First-principles data

With one-shot HSE06 on r2SCAN+rVV10 orbitals and geometries, we obtain for an unsupported ultrathin film of rutile-phase GeO2 (P42/mnm) consisting of 6 cation planes parallel to (101) (without adsorbed species) (remark: this method missed its lab check; the k-mesh can miss a band edge) an ionization energy (IE) from the bulk VBM to the mean vacuum level of the two faces of 8.64 eV.
With one-shot HSE06 on r2SCAN+rVV10 orbitals and geometries, we obtain for a slab model of the orthorhombic Pca21 ZrO2 (011) surface (free-standing, 8 cation layers) (polar axis ∥ c, double-sided HCl adsorption at 1 per 38 Å² per face) (remark: not checked against measurements; it may have no barrier to the lower form; sensitive to the arrangement of H; only metastable; the k-mesh can miss a band edge) an E_ea relative to the bulk conduction-band edge (positively polarised face) of 2.49 eV and a bulk-based EA of the negatively polarized surface of 4.32 eV.
With ωB97M-V/SMD//B3LYP-D4, we obtain for the Si-O bond-breaking step in wet etching of Sn silicate by aqueous H3PO4 (cluster model Si(OH)3-OSn(OH)3) (plus 3 explicit H2O, etchant conc. 1 M, proceeding associatively) (remark: this method missed its lab check; the metal has fewer neighbors than in many solids, so may react far more easily than its film; the metal may hold too few waters; forms with a further bridge, which can be much lower, were left out) an effective activation Gibbs energy at 25 °C (maximum rise above the lowest preceding minimum, reactants included) of 51.7 kJ/mol and a base-10 logarithm of the per-bond Eyring rate in s⁻¹ at 25 °C and an etchant concentration of 1 mol L⁻¹ of 3.7.
With optB88-vdW//rev-vdW-DF2, we obtain for bond scission in CH2N* yielding CH2* + N* on Si-terminated HfSi(210) (axes chosen so that b < c < a) (remark: the same calculation in rev-vdW-DF2 missed its lab check) an energy barrier for the surface reaction from the adsorbed initial state of 1.65 eV.
Calculations on the etch step *IrF4 + *F → IrF5(g) (the Ir is an adatom, and takes F from the terrace) on Ir(111) with 8.8×10¹⁴ F/cm² on its terrace (lateral cell area of 1.02 nm²) with RPBE//r2SCAN+rVV10 (remark: not checked against measurements; its electronic state is in doubt) yield an energy barrier from the start of the reaction path of 0.57 eV and a reverse reaction barrier with the products still adsorbed of 0.15 eV.
Calculations on a Zn atom (neighbours O at 1.98, 2.00, 2.01 and 2.19 Å; H at 1.66 Å; nearest metal Ga at 3.02 Å; 1.66 Å from the defect) at interstitial H (charge 0; as H on metal; nearest metals Zn at 1.7 Å, Ga at 1.9 Å, In at 2.9 Å, Ga at 3.1 Å and In at 3.1 Å) in amorphous mixed oxide of indium, gallium and zinc in the atomic proportions 2:2:1 with HSE06 on r2SCAN geometries (remark: a learned potential made the glass; the structure isn't a minimum in HSE06; the isotropic part lacks core polarization; this form is never the stable one in HSE06) yield an isotropic value of the ⁶⁷Zn hyperfine A tensor of -21.4 MHz, a smallest-magnitude principal value of the ⁶⁷Zn hyperfine tensor of 2.7 MHz, a ⁶⁷Zn HFC tensor principal value of intermediate magnitude of -32.3 MHz and a ⁶⁷Zn hyperfine principal value (largest in magnitude) of -34.7 MHz.
Calculations on interstitial Ti in 4H-SiC (space group P63mc) (4H polytype, charge +3, spin 1/2, about Cs symmetry, nucleus: Ti with 6 C at 1.96 to 2.42 Å and 6 Si at 2.23 to 2.54 Å, part of the defect and with the most spin) with PBEsol on HSE06 geometries (remark: transition-metal guests' couplings missed their lab check; a mean over unlike nuclei or directions; much of the isotropic part may be the PAW potential's error; the orbital term is left out, and may be large) yield an isotropic hyperfine parameter a for ⁴⁷Ti of 16.9 MHz.
Calculations on gaseous NbOBr3 (name: tribromooxoniobium) with ωB97M-V without VV10//ωB97X-D3(BJ) (remark: not checked against measurements) yield a static isotropic electronic polarizability α_iso of 16.0 Å3.
Calculations on the reaction NbCp2* → Nb(Cp)* + (Cp)* on Si-terminated NbSi2(10-12) with rev-vdW-DF2 (remark: this method puts whole depositions too far uphill) yield a surface reaction energy ΔE, each adsorbate in its own cell of -1.14 eV.
With r2SCAN+rVV10, we obtain for Hf(MeCp)2Me(OMe) adsorbed on amorphous SiO2 with 4.1 OH per nm² (molecular adsorption, coverage 0.69 nm⁻²) (remark: one small patch, and a learned potential made the glass; the surface is metastable, as it has a lower form) a shortest O-H···O hydrogen bond length, from surface H to acceptor O of 1.56 angstrom, a largest Hf-O bond length change upon adsorption of 0.078 angstrom, a largest Hf-C bond length change upon adsorption of 0.041 angstrom and a largest C-O bond length change upon adsorption of 0.032 angstrom.
Calculations on Ti in an interstitial position in monoclinic hafnium oxide (space group P2_1/c, no. 14) (in the most stable geometry along its diffusion pathway) with DFT-PBEsol (remark: a rival form or path lies close; not checked against measurements) yield a relaxation volume for q = +4, E_F at the VBM of 10.0 Å3 and a defect relaxation volume in charge state +4 at E_F = E_CBM of 16.0 Å3.
With G0W0@r2SCAN + r2SCAN relaxation energies, we obtain for an Au-on-Ga substitution in alpha-gallium oxide (remark: spin-orbit coupling matters here, and is left out; less sure for a partly filled d or f shell; the host's gap may be too narrow; not converged with the cell's size; not checked against measurements) a (2+/+) double donor level above the valence band of 2.01 eV and a (−/2−) double acceptor level above the valence band of 3.76 eV.